Computed values

When KLa5V2O13 (C2/m) is calculated with HSE06, the calculated minimum vertical gap between the valence and conduction bands is 4.41 eV and the calculated Eg (with SOC) is 4.40 eV. We ran r2SCAN+U on UCm3O7 (Cmcm) and found that its calculated minimum vertical gap between the valence and conduction bands is 2.48 eV and its calculated Eg (with SOC) is 1.91 eV.